Task: estimate the DFT (PBE) result for magnesium manganese platinum silicide (Mg2Mn6Pt4Si) in Fd-3m.
Answer: cell volume per atom 17.7 A^3/atom